Computed values

DFT (r2SCAN) run on Ca2NiC4 in #72 finished: average Bader charge of Ca = 1.50 e, average Bader charge of Ni = 0.38 e, average Bader charge of C = -0.84 e
DFT (r2SCAN) run on BaIrAuGa2 in P4/mmm finished: average Bader charge of Ba = 1.35 e, average Bader charge of Ir = -1.15 e, average Bader charge of Au = -0.69 e, average Bader charge of Ga = 0.24 e
r2SCAN+U run on Na2Fe(CO3)(PO4) in #11 finished: average Bader charge of Na = 0.90 e, average Bader charge of Fe = 1.98 e, average Bader charge of C = 2.38 e, average Bader charge of P = 3.88 e, average Bader charge of O = -1.43 e
r2SCAN+rVV10 run on Tl2PbSiO4 in #31 finished: average Bader charge of Tl = 0.69 e, average Bader charge of Pb = 1.35 e, average Bader charge of Si = 3.29 e, average Bader charge of O = -1.50 e
DFT (r2SCAN) run on Cu2PtS4 in Imma finished: average Bader charge of Cu = 0.68 e, average Bader charge of Pt = 0.56 e, average Bader charge of S = -0.48 e
DFT (r2SCAN) run on SrCaRh2Si2 in #99 finished: average Bader charge of Sr = 1.25 e, average Bader charge of Ca = 1.29 e, average Bader charge of Rh = -1.04 e, average Bader charge of Si = -0.23 e
r2SCAN+U run on Ba3MnNb2O9 in P-3m1 finished: average Bader charge of Ba = 1.60 e, average Bader charge of Mn = 1.56 e, average Bader charge of Nb = 2.81 e, average Bader charge of O = -1.33 e
DFT (r2SCAN) run on CaMg2In3 in #194 finished: average Bader charge of Ca = 1.31 e, average Bader charge of Mg = 1.32 e, average Bader charge of In = -1.32 e